Q: What does GFN1-xTB (tight binding) give for diamond (C) (+3.38% shear deformation between [001] and [110])?
A: The strain energy per atom is 11.78 meV atom⁻¹ and the shear stress σs is 20.05 GPa.

Q: What does vdW-DF2 give for Mg2GeO4 (space group Fd-3m) (-3% uniaxial strain along [001])?
A: The strain energy per atom is 6.093 meV atom⁻¹ and the σ_uniaxial (tensile > 0) is -5.888 GPa.

Task: estimate the M06-SX result for monoclinic WTa3 (space group P2/m).
Answer: calculated energy gap 0.00 eV

Task: estimate the HSE06 hybrid DFT result for triclinic SiGeS2Se2 (space group P1).
Answer: highest phonon frequency at q = 0 for the cell used in the calculation 536.8 cm-1 and formation energy referenced to the Cc phases of GeSSe and SiSSe -4.114 meV atom⁻¹